DFT results

| Formula | Case | Method | Remark | Isotropic ¹⁴N hyperfine coupling a [MHz] | Axial ¹⁴N hyperfine coupling b (A∥ = a + 2b) [MHz] |
|---|---|---|---|---|---|
| wurtzite AlN | vacancy on the N sublattice next to a Mg-for-Al substitution, charge -1, spin 1/2, about Cs symmetry, nucleus: N with 4 Al at 1.87 to 1.91 Å, 4.87 Å from the atom with the most spin, mean of 2 alike | r2SCAN on HSE06 geometries | in a test radical the isotropic part was over 25% off the all-electron value | 23.4 | 1.99 |